Simulation summary

At the r²SCAN level, BeTe (beryllium telluride) (F4̄3m) (pure shear stress on the (111) plane in the [1̄1̄2] direction) shows a distance between the Be-Te neighbours that the load stretches most (at 31.5% shear strain) of 2.801 Å.